Crystal; Symmetry; Case; Theory; Nearest-neighbour distance d_NN of Mo (neighbour: S), charge +1 [Å]; Mo displacement from the ideal lattice site, charge state +1 [Å]; Nearest-neighbour distance d_NN of Mo (neighbour: S), charge 0 [Å]; Mo displacement from the ideal lattice site, charge state 0 [Å]; Nearest-neighbour distance d_NN of Mo (neighbour: S), charge -1 [Å]; Mo displacement from the ideal lattice site, charge state -1 [Å]
Ge4SeS3; P-1; molybdenum incorporated on the germanium sublattice (Mo_{Ge}), an ordered alloy, on the 2i site with 3 S neighbours at a mean 2.44 Å; r2SCAN+rVV10; 2.43; 0.76; 2.45; 0.82; 2.44; 0.88